am-InGaZnO4, Zn atom (bonded to 4 O; 3.05 Å from the defect) at an O vacancy holding one H (charge +1; as H on metal; the missing O was bonded to 3 In and 1 Zn; nearest metals In at 2.1 Å, In at 2.3 Å, In at 2.4 Å, Zn at 2.4 Å and Zn at 3.0 Å) | DFT (r2SCAN) (remark: not checked against measurements; a learned potential made the glass; without the cell's charged background, about 0.2 eV higher per unit of positive charge; with the core hole its sign may differ) | initial-state Zn 1s binding-energy shift (relative to its element's mean in the defect-free film) 0.29 eV | initial-state Zn 1s binding-energy shift (relative to the same atom without the defect) 0.14 eV